Computed values

LAK on r2SCAN geometries gives Ti_Zn-doped Zn2SnO4 (P4122) at 6.25% site fraction, 1.5×10²¹ Ti/cm³ (neutral dopant in a periodic supercell, site coordinated by 6 O, undoped r2SCAN lattice parameters, site symmetry 2, without SOC) (remark: not checked against measurements) a mean energy of the lowest majority-spin Ti d level in the conduction band above the valence band edge of 2.90 eV, a lowest majority-spin conduction-band Ti d level, bottom relative to E_VBM of 2.87 eV, an E_top(lowest majority-spin Ti d, CB) − E_VBM of 2.94 eV, an occupancy of the lowest majority-spin Ti d level in the conduction band of 100 % and a Ti weight of the lowest majority-spin Ti d level in the conduction band of 85 %.